Simulation summary

Task: estimate the r2SCAN result for the neutral point defect V(O) in tetragonal AlO4Sr2 (I4/mmm).
Answer: vacancy-induced change in total magnetic moment -1.99 μB

Task: estimate the r²SCAN+U result for a (110)-oriented orthorhombic CoO8V3 surface (Iba2).
Answer: energy of adsorption Ead of H bound to an anion -0.90 eV